{"compound": "Y3IrCu2Al3", "space_group": "P-62m", "method": "GGA-PBEsol", "density of states within about 0.2 eV of the Fermi level [states/eV per atom]": 0.825, "shear modulus (Hill average) [GPa]": 36.46, "Young's modulus (Hill average) [GPa]": 97.37, "elastic constant C11 [GPa]": 141.9, "elastic constant C12 [GPa]": 63.83, "elastic constant C13 [GPa]": 88.61}